When a complex of Ga-site Li and Ga-site Ti in β-gallium oxide (charge 0, spin 1/2, on the Ga site with 4 O at a mean 1.84 Å and the Ga site with 6 O at a mean 2.00 Å, about C1 symmetry, nucleus: Li with 4 O at 1.84 to 1.95 Å, part of the defect, 1.95 Å from the atom with the most spin) is calculated with HSE06, the contact hyperfine coupling to the lithium-7 nucleus is -2.81 MHz, the dipolar HFCC A_dip of ⁷Li (A∥ = A_iso + 2A_dip) is 2.84 MHz, the quadrupole coupling constant χ(⁷Li) is -0.16 MHz, the integrated spin magnetization in the atom's Voronoi volume is -0.003 electrons and the p-projected spin magnetization within the atom's PAW sphere is -0.001 electrons.
When Li on Al's site next to Li on Al's site in wurtzite AlN (P63mc) (charge -1, spin 1/2, about C1 symmetry, nucleus: Li with 3 N at 1.93 to 1.96 Å, part of the defect, 3.1 Å from the atom with the most spin) is calculated with HSE06 (remark: the ground state is unsure), the contact hyperfine coupling to the lithium-7 nucleus is -0.53 MHz, the dipolar HFCC A_dip of ⁷Li (A∥ = A_iso + 2A_dip) is 0.74 MHz, the quadrupole coupling constant χ(⁷Li) is -0.46 MHz, the quadrupolar asymmetry parameter η_Q is 0.14 and the integrated spin magnetization in the atom's Voronoi volume is 0.004 electrons.